Calculated properties

[PBEsol] Si: silicon with 1 C, 1 O and 2 Si added, structure 93830b: E − E_initial = 0.41 eV